When HfMoGe (Pnma) (+1% uniaxial strain along [010]) is calculated with PBEsol, the wavenumber of the lowest-lying optical phonon at the Brillouin zone centre (negative if imaginary) is 83.80 cm⁻¹.

When cubic AlIn3Te4 (#221) is calculated with LDA, the wavenumber of the lowest-lying optical phonon at the Brillouin zone centre (negative if imaginary) is 35.47 cm⁻¹.

When orthorhombic WV2TaC4 (#25) is calculated with PBEsol, the wavenumber of the lowest-lying optical phonon at the Brillouin zone centre (negative if imaginary) is 106.9 cm⁻¹.

We ran HSE06 on B2 CoGa (Pm-3m) (+2% uniaxial strain along [001], other dimensions held) and found that its wavenumber of the lowest-lying optical phonon at the Brillouin zone centre (negative if imaginary) is 229.1 cm⁻¹.